Calculated properties

A Zn atom (bonded to 4 O; 3.51 Å from the defect) at an O vacancy holding one H (charge +1; as H on metal; the missing O was bonded to 1 In and 2 Ga; nearest metals In at 2.0 Å, Ga at 2.7 Å, Ga at 2.9 Å, Zn at 3.2 Å and Zn at 3.3 Å) in amorphous InGaZnO4 of low density (4.75 g/cm³) was studied in LAK on r2SCAN geometries (remark: such values missed their lab check; a learned potential made the glass; includes a lasting rearrangement of the glass), where its ⁶⁷Zn NQCC (C_Q) equals 46.9 MHz.